First-principles data

When a Cd dopant on a Pd site in Au2 Pd1 Sn1 (I4̄m2, #119) (substituted fraction x = 1/8) is calculated with PBEsol, the substitution energy is 0.34 eV.

When a P dopant on a Se site (site 2 of 2) in Cd3 S1 Se2 (P31m, #157) (substituted fraction x = 1/12) is calculated with PBEsol, the substitution energy is 2.13 eV.

When a Li dopant on a Ge site in Ge1 Hf2 (I4/mcm, #140) (substituted fraction x = 1/8) is calculated with r2SCAN, the substitution energy is 3.06 eV.

We ran LDA on a Ti dopant on a Mn site in Cr1 Mn2 Si1 (Fm3̄m, #225) (substituted fraction x = 1/16) (remark: doubtful: it includes the strain energy of another functional's geometry) and found that its substitution energy is 0.60 eV.